tetragonal Ga2MnS4 (I-4) (under biaxial strain of -3% in the (001) plane) was studied in PBEsol, where its magnetic moment per atom equals 0.71 μB/atom.

Within PBEsol, tetragonal PdCoMn4Mo6 (I4/mmm) (keeping the V6Mn4CoPd lattice) is found to have a magnetic moment per atom of 0.06 μB/atom.

Na2InRhCl6 (R3) was studied in PBEsol+SOC, where its magnetic moment per atom equals 0.20 μB/atom.

Within rev-vdW-DF2, hexagonal Sn2InFe3 (P6/mmm) (remark: not the ground state) is found to have a magnetic moment per atom of 0.85 μB/atom.

tetragonal Co3Ni2Cu (P4/mmm) (keeping the PtNi2Co3 lattice) was studied in LDA, where its magnetic moment per atom equals 1.06 μB/atom.

rhombohedral IrRbF6 (R-3m) was studied in LDA, where its magnetic moment per atom equals 0.25 μB/atom.

cubic TiMnF6 (Fm-3m) (-2% strain applied along the [111] axis) was studied in r2SCAN, where its magnetic moment per atom equals 0.62 μB/atom.

Within r2SCAN, cubic YGd3O (Pm-3m) (under 0.5 GPa pressure) is found to have a magnetic moment per atom of 4.93 μB/atom.

cubic RuCs2Cl6 (Fm-3m) was studied in HSE12s, where its magnetic moment per atom equals 0.22 μB/atom.

Within r2SCAN, tetragonal PtMn3C (P-4m2) (keeping the Mn3PtN lattice) is found to have a magnetic moment per atom of 0.00 μB/atom.

Within LDA, orthorhombic NiRhIrTa (Pmmm) (keeping the HfIrRhNi lattice) is found to have a magnetic moment per atom of 0.00 μB/atom.

Within PBEsol, tetragonal Fe7MnN2 (I4/mmm) (remark: doubtful) is found to have a magnetic moment per atom of 1.22 μB/atom.

tetragonal AlFeLa2O6 (I4/m) (under biaxial strain of +3% in the (001) plane, other dimensions fixed) was studied in r2SCAN (remark: not the ground state; doubtful: two programs disagree under PBEsol), where its magnetic moment per atom equals 0.50 μB/atom.

Within BEEF-vdW, hexagonal MnSe2 (P63/mmc) (keeping the VSe2 lattice) is found to have a magnetic moment per atom of 0.81 μB/atom. In the lab, MnSe2 (P-3m1) shows a saturation moment per atom of 1.3 μB (monolayer, film, approximate, MBE-grown on GaSe-seeded GaAs).

cubic ordered Ti0.5Hf0.5Zn2 (F-43m) was studied in r2SCAN, where its magnetic moment per atom equals 0.42 μB/atom.

Within HISS, monoclinic ZnMnCl2 (C2/m) is found to have a magnetic moment per atom of 0.00 μB/atom.